Formula; Symmetry; Case; Method; Remark; Result
hydroxylated wurtzite ZnO(0001), with 5.6 bridging OH per nm²; -; ordered monolayer of the aminosilane C12H29NSi (O-H* + R-SiMe2(NMe2) → O-SiMe2R* + HNMe2, R = octyl), Γ = 2.77 molecules nm⁻², 1/cell; rev-vdW-DF2; "this kind of calculation missed its lab check; the polar slab has an unscreened field; such tilts were far too large"; cant angle of the chains from the surface normal 59 degrees
carbon; Fd-3m; beryllium–beryllium defect pair (Be(C)–Be(C)), charge +1, spin 1/2, about Cs symmetry, nucleus: C with 4 C at 1.54 Å, 2.45 Å from the atom with the most spin, mean of 2 alike; r2SCAN on HSE06 geometries; -; spin density integrated over the atom's Voronoi cell 0.029 electrons
Sc-O bond breaking by F⁻(aq) in Sc2O3 modeled as a Sc(OH)F(H2O)-OSc(OH)2(H2O) cluster; -; 3 additional explicit water molecules, 1 M etchant, pathway in which the metal first binds the incoming group; PBE0-D3(BJ)/SMD//B3LYP-D4; "this method missed its lab check; the metal has fewer neighbors than in many solids, so may react far more easily than its film; the metal may hold too few waters; ωB97M-V's barriers on metals are below measured ones; forms with a further bridge, which can be much lower, were left out"; "maximum Gibbs energy rise from the reactants or any minimum to a later transition state at 25 °C 42.7 kJ mol⁻¹; log10 of the Eyring rate constant per bond (s⁻¹) at 25 °C and 1 M etchant 5.3"
a single Rh adatom at a B step (with a triangular microfacet) of Ir(111); -; -; transition-state theory on PBEsol with r2SCAN+rVV10's prefactor; "the same calculation in r2SCAN+rVV10 missed its lab check on barriers; the prefactor is assumed, and may be tenfold off"; "push-out rate per path for descending the step at 25 °C 0.043 s⁻¹; push-out rate per path for descending the step at 100 °C 24 s⁻¹; push-out rate per path for descending the step at 250 °C 33000 s⁻¹; push-out rate per path for descending the step at 400 °C 1.8e+06 s⁻¹"
H3O⁺-assisted cleavage of the Ge–N bond in GeF3-NH2 (a model cluster for the oxidized germanium nitride surface) by HF in water; -; 3 more waters included explicitly, 1 mol dm⁻³ etchant with its components already associated, proceeds associatively, not by the lowest path found; ωB97M-V/C-PCM//B3LYP-D4; "this method missed its lab check; rough, as a constrained structure stands in for a saddle"; maximum Gibbs energy rise from the reactants or any minimum to a later transition state at 25 °C 108.3 kJ mol⁻¹
reaction Ti(CH3)Cl3(g) + Si2Cl6(g) + 5 H2(g) → TiSi2(s) + CH4(g) + 9 HCl(g); -; -; ωB97M(2) with measured sublimation enthalpies and rev-vdW-DF2's formation energy of the solid; the same calculation in ωB97M-V missed its lab check; ΔH_298K for the reaction 4.89 eV
4H-carborundum; -; phosphorus–magnesium defect pair (P(Si)–Mg(Si)), 4H host, spin-1/2 pair with charge 0 on two quasi-cubic silicon sites, roughly C1 symmetry; PBEsol on HSE06 geometries; -; "spin population summed over all C atoms 0.88 electrons; spin population summed over all Mg atoms 0.04 electrons; spin population summed over all P atoms 0.00 electrons; spin population summed over all Si atoms 0.07 electrons"
alpha-quartz silicon dioxide; P3_221; sulfur–gallium defect pair (S(O)–Ga(Si)), charge 0, spin 1/2, about C1 symmetry, nucleus: S with 1 Si at 2.12 Å and 1 Ga at 2.34 Å, part of the defect and with the most spin; hybrid DFT (HSE06); -; "³³S NQCC -37.0 MHz; η 0.58; spin density integrated over the atom's Voronoi cell 0.843 electrons; s-projected spin magnetization within the atom's PAW sphere 0.017 electrons; p contribution to the site's PAW-sphere spin magnetisation 0.514 electrons; d-orbital spin population in the atom's PAW sphere 0.001 electrons"
clean (110)-oriented InP surface; -; "reaction Te(C2H5)2(g) → TeC2H5* + C2H5* (dissociative adsorption; TeC2H5 goes to the In atom and C2H5 to the P atom) at two bonded surface atoms (bare In and bare P), cell area 1.47 nm²"; RPBE//r2SCAN+rVV10; r2SCAN+rVV10 missed its lab check on barriers; "forward barrier from the adsorbed state 1.65 eV; E(TS) − E(separated reactants) 1.38 eV; activation energy of the backward reaction 1.87 eV"
amorphous In-Ga mixed oxide with a molar In-to-Ga ratio of 1:2; -; "O atom (bonded to 2 In and 2 Ga; 2.30 Å from the defect) at an O vacancy holding one H (charge +1; as H on metal; the missing O was bonded to 1 In and 3 Ga; nearest metals Ga at 1.9 Å, Ga at 1.9 Å, Ga at 2.2 Å, In at 2.3 Å and Ga at 3.4 Å)"; HSE06 on r2SCAN geometries; "such values missed their lab check; a learned potential made the glass"; C_Q(¹⁷O) -2.67 MHz
P on the Si site near the interface of Si4O5N2 on Si(001); -; layer: amorphous Si4O5N2, distance from interface 2: 1.6 Å, bonded atoms: 1 N + 3 O; hybrid DFT (HSE06); "one site in one model; shallow levels aren't counted"; q for all EF within the Si band gap 1 e
oxidative attack of peracetic acid on the Ge–Si bond of GeH(SiH3)2–SiH3 (a cluster mimicking SiGe) in aqueous medium; -; microsolvated by 3 additional waters, 1 mol/L etchant, concerted oxidation; ωB97M-V/C-PCM//B3LYP-D4; this method missed its lab check; ΔG‡ relative to separated reactants for Ge-O bond formation, Si-O bond formation, Ge-Si bond breaking, O-O bond breaking and 4 H transfers, 25 °C 121.5 kJ mol⁻¹